First-principles data

We ran r²SCAN on the Sc3GeS2 (0 0 1) surface [Immm] (22.3 Å film) and found that its E_surf is 1.14 J/m2.
When the (10-11) surface of Hf6Zn7 [R-3m] (8.8 Å film) is calculated with PBEsol, the E_surf is 2.00 J/m2.
We ran PBEsol on the Ge5S2SeTe2 (0 1 0) surface [Cm] (4.0 Å film) and found that its E_surf is 0.24 J/m2.
When the In2AlN3 (10-10) surface [P-3m1] (8.2 Å film) is calculated with r²SCAN, the E_surf is 2.22 J/m2.
We ran HSE06 on the SrAg2Te2 (10-11) surface [P-3m1] (7.1 Å film) and found that its E_surf is 0.19 J/m2.
When the Ir2Al8Ge (0 1 0) surface [C2/m] (7.1 Å film) is calculated with PBEsol, the E_surf is 1.42 J/m2.
When the KInSbH (11-20) surface [R3m] (11.3 Å film) is calculated with PBEsol, the E_surf is 0.40 J/m2.
We ran HSE06 on the RuIn3 (1 0 0) surface [Pnma] (10.9 Å film) (remark: doubtful: it includes the strain energy of another functional's geometry) and found that its E_surf is 1.30 J/m2.
When the (0001) surface of Mg4PdZn2 [R-3m] (14.4 Å film) is calculated with HSE06 (remark: doubtful: it includes the strain energy of another functional's geometry), the E_surf is 0.75 J/m2.
When the (001) surface of Ti5C4O [Immm] (15.2 Å film) is calculated with r²SCAN, the E_surf is 3.56 J/m2.
When the (11-20) surface of Ti2GaC [R3m] (7.6 Å film) is calculated with PET-OMAD-S (machine-learned potential), the E_surf is 2.44 J/m2.
We ran SevenNet-l3i5 (machine-learned potential) on the Pd2CuIn4 (10-11) surface [R-3m] (10.9 Å film) and found that its E_surf is 0.61 J/m2.
We ran HSE06 on the La2ScTiO6 (0 1 0) surface [P21/c] (8.5 Å film) and found that its E_surf is 1.13 J/m2.
We ran r2SCAN+SOC on the KAuBr3 (1 0 0) surface [C2/m] (10.8 Å film) (remark: doubtful: it includes the strain energy of another functional's geometry) and found that its E_surf is 0.15 J/m2.
When the VNiGa2 (1 1 0) surface [P4/mmm] (7.7 Å film) is calculated with vdW-DF3-opt1 (remark: doubtful: it includes the strain energy of another functional's geometry), the E_surf is 1.66 J/m2.
When the Sc4Ru3Si (1 1 0) surface [P4/mmm] (11.4 Å film) is calculated with PBEsol, the E_surf is 1.93 J/m2.